DFT results

Compound & Space group & Method & Calculated band gap [eV] \\
\hline
Al6NP3Sb2 & P3m1 & PBE+D3(BJ) & 0.0 \\